First-principles data

According to DFT-PBEsol, osarsite (OsAsS) (P21/c) has an average distance from the Os site to its 7 nearest neighbors of 2.463 Å.